GAM predicts that Zr6Cr in R-3, rhombohedral (remark: doubtful: it includes the strain energy of another functional's geometry) has a formation energy of 0.21 eV/atom. revTPSS predicts that SrInAs in P-6m2, hexagonal has a formation energy of -0.60 eV/atom. LDA gives SrO4 in P2/m, monoclinic (remark: doubtful: it includes the strain energy of another functional's geometry) a formation energy of -1.26 eV/atom. r2SCAN gives Mg2Lu2Pt3 in R-3m, rhombohedral a formation energy of -1.07 eV/atom. r2SCAN gives AuSi4As2 in C2/m a formation energy of 0.18 eV/atom. SCAN predicts that C4H20B4Cl2P2O6 in P-1 (remark: doubtful: it includes the strain energy of another functional's geometry) has a formation energy of -0.80 eV/atom. r²SCAN-L gives MgNi2TaO6 in R3, rhombohedral (remark: doubtful: it includes the strain energy of another functional's geometry) a formation energy of -2.10 eV/atom. MACE-MPA-0 (machine-learned potential) gives PtSn2 in I4/mcm a formation energy of -0.36 eV/atom.